diamond (carbon), Ir_C, charge state 0, total spin 1/2, approximate point group C3v; DD-PBE0 on HSE06 geometries; net spin on all the C atoms 0.71 electrons; net spin on all the Ir atoms 0.29 electrons